amorphous SiO2 capped with amorphous Al2O3, O atom (bonded to 1 Si at 1.63 Å and 1 Al at 1.69 Å with an angle of 124°; 4.7 Å from the defect's centre; 0.8 Å into the amorphous SiO2 from the interface) at interstitial H (charge -1; 2.2 Å into the amorphous Al2O3 from the interface) in a stack by HSE06 (remark: one small model of the interface; includes a wider rearrangement of the stack) → O IAO charge (ground state) -0.93 e
amorphous InGaZn4O7 capped with amorphous Al2O3, O atom (bonded to 2 Al at 1.79 to 1.81 Å and 1 Zn at 1.92 Å; bonded to the added Zn; 5.2 Å into the amorphous Al2O3 from the interface) at Zn on Al's site (charge -1; 5.2 Å into the amorphous Al2O3 from the interface) in a stack by HSE06 (remark: one small model of the interface) → O IAO charge (ground state) -1.00 e
HfO2 with an interfacial layer of SiO2 on Si0.75Ge0.25(001) strained to match silicon, added O atom (bonded to 1 H at 0.96 Å and 1 Si at 1.64 Å with an angle of 119°; 0.4 Å into the amorphous SiO2 from the Si0.75Ge0.25/SiO2 interface at the channel's upper face) at a Si dangling bond (backed by one Ge, one O and one Si) with added OH (charge 0; 0.2 Å into the amorphous SiO2 from the Si0.75Ge0.25/SiO2 interface at the channel's upper face) in a stack by HSE06 (remark: one small model of the interface; the alloy is an ordered stand-in) → O IAO charge (ground state) -0.83 e
amorphous SiO2 capped with amorphous HfO2, O atom (bonded to 1 H at 0.97 Å and 3 Hf at 2.21 to 2.83 Å; bonded to the added H; 1.8 Å into the amorphous HfO2 from the interface) at an O vacancy with added H (charge +3; 0.9 Å into the amorphous HfO2 from the interface) in a stack by HSE06 (remark: one small model of the interface; includes a wider rearrangement of the stack; atoms move off their sites; the passivant doesn't stay bonded at the defect) → O IAO charge (ground state) -0.83 e
amorphous Al2O3 capped with amorphous ZrO2, O atom (bonded to 3 Zr at 2.02 to 2.15 Å; 2.8 Å from the defect's centre; 4.3 Å into the amorphous ZrO2 from the interface) at an O vacancy (charge +2; 5.6 Å into the amorphous ZrO2 from the interface) in a stack by HSE06 (remark: one small model of the interface; includes a wider rearrangement of the stack) → O IAO charge (ground state) -0.77 e
amorphous In3GaZn2O8 capped with amorphous Al2O3, O atom (bonded to 1 Ga at 1.88 Å, 2 Zn at 1.95 to 2.05 Å and 1 In at 2.31 Å; 5.3 Å from the defect's centre; 6.9 Å into the amorphous In3GaZn2O8 from the other interface) at an O vacancy with added 2 F (charge 0; 6.6 Å into the amorphous In3GaZn2O8 from the interface) in a stack by HSE06 (remark: one small model of the interface; includes a wider rearrangement of the stack) → O IAO charge (ground state) -1.02 e
amorphous InGaZnO4 capped with amorphous SiO2, O atom (bonded to 2 Zn at 1.93 to 2.03 Å, 1 Ga at 1.95 Å and 1 In at 2.04 Å; 2.6 Å from the defect's centre; 3.4 Å into the amorphous InGaZnO4 from the interface) at an O vacancy with added Cl (charge +1; 3.3 Å into the amorphous InGaZnO4 from the interface) in a stack by HSE06 (remark: one small model of the interface; includes a wider rearrangement of the stack) → O IAO charge (ground state) -1.00 e
amorphous Al2O3 on the (001) surface of bixbyite In2O3, O atom (bonded to 4 Al at 1.85 to 2.11 Å; 4.6 Å from the defect's centre; 5.1 Å into the amorphous Al2O3 from the interface) at an O vacancy (charge 0; 1.9 Å into the amorphous Al2O3 from the interface) in a stack by HSE06 (remark: one small model of the interface) → O IAO charge (ground state) -0.86 e